Calculated properties

compound & symmetry & method & magnetic moment per atom [μB per atom] \\
\hline
orthorhombic Mg1 O6 Pt3 & Cmmm & r2SCAN+U & 0.00 \\
rhombohedral Cl1 O1 Rb3 & R-3c & r2SCAN & 0.00 \\
AlCrSbO6 & P42nm & r2SCAN+U & 0.00 \\
cubic Ca3 O1 Si1 & Pm-3m & r2SCAN & 0.00 \\
monoclinic Ca2 F7 Y1 & C2/c & PBEsol & 0.00 \\
orthorhombic Au3 Ca1 Ge2 & Imma & r2SCAN & 0.00 \\
monoclinic Cl6 Cr1 Cs1 Nb1 & Cc & r2SCAN+U+rVV10 & 0.00 \\
hexagonal Be1 Ga1 Hf1 & P6$_{3}$/mmc & r2SCAN & 0.00 \\
TaMoN2 & P63/mmc & PBE & 0.00 \\
tetragonal As2 Na1 Ru2 & I4/mmm & r2SCAN+rVV10 & 0.00 \\
orthorhombic Ba1 Ge1 O4 Sr1 & Pnma & r2SCAN & 0.00 \\
monoclinic ordered Rb$_{0.5}$Li$_{0.5}$PS$_{3}$ & C2 & r2SCAN & 0.00 \\